Simulation summary

crystal; symmetry; case; method; result
chromium boride CrB3; R-3m; -; MS2; average DOS within approximately ±0.2 eV of the Fermi level 0.340 states/eV per atom
lutetium scandium germanide Lu3ScGe4; Cm; -1% biaxial strain parallel to (010); r2SCAN; "maximum first-shell Ge–neighbour separation r_max 3.119 angstrom; strain along the (010) plane normal 0.602 %"
spinel magnesium cobaltite; -; -; PBEsol; formation energy -1.58 eV per atom
La2CuAu3Sn4; P-4m2; -; r2SCAN; "lattice parameter a 4.593 angstrom; cell length c 11.31 angstrom; density ρ 9.796 g/cm³; average nearest-neighbor distance 2.852 angstrom"
calcium gold arsenide CaAuAs; P4/nmm; -; PBEsol; V/N 21.2 Å^3/atom
PtBiS; P213; -; PBEsol; "average DOS within approximately ±0.4 eV of the Fermi level 0.445 states/eV per atom; G_Hill 37.15 GPa; Young's modulus (Voigt–Reuss–Hill average) 100.4 GPa; elastic stiffness constant C11 173.8 GPa; elastic stiffness constant C12 81.84 GPa; elastic stiffness constant C44 32.20 GPa"
Zr2SnS2Se4; P3m1; -; HSE06+D3(BJ); reciprocal of the direction-averaged inverse hole effective mass 0.293 mₑ
Cd3Sn2SSe4; R3m; -; r2SCAN; formation energy -0.51 eV per atom
Ta-Pt compound TaPt5; P-62m; -; BEEF-vdW; average DOS within approximately ±0.2 eV of the Fermi level 0.726 states/eV per atom
zirconium oxide ZrO3; Cmcm; pressurized to 4.5 GPa; rev-vdW-DF2; V/N 11.3 Å^3/atom
LaSO; Cmce; +1.2% shear strain between [100] and [001]; GW (G0W0 from r²SCAN); calculated smallest valence-to-conduction band gap at the same k-point 3.854 eV
Hg3S2Se; R3m; -; r²SCAN+SOC; V/N 26.9 Å^3/atom